Crystal & System & Method & Remark & Theoretical mean energy of the lowest minority-spin Si p level in the gap (above the valence band edge) [eV] & Theoretical bottom of the lowest minority-spin Si p level in the gap (above the valence band edge) [eV] & Theoretical top of the lowest minority-spin Si p level in the gap (above the valence band edge) [eV] & Filling of the lowest minority-spin Si p level in the gap [%] & Share on Si of the lowest minority-spin Si p level in the gap [%] \\
\hline
cubic BN (F-43m) with Si at 1.56% of the N positions and a dopant density of 1.3 × 10²¹ /cm³ & periodic array of neutral dopants, at the undoped r2SCAN lattice, site symmetry 3m, no spin-orbit coupling & HSE06 on r2SCAN geometries & not checked against measurements; another form is close in energy, and other methods may prefer it & 1.74 & 1.51 & 1.97 & 100 & 27 \\